tetragonal VCs2Br4I2 [I4/mmm]; DFT-r2SCAN; density ρ 4.386 g/cm³; mean distance to the closest neighbouring atom 2.859 angstrom; lattice constant a 7.931 angstrom; c-axis length 10.71 angstrom; ⟨dNN⟩ (V site, 6-fold coordination) 2.577 angstrom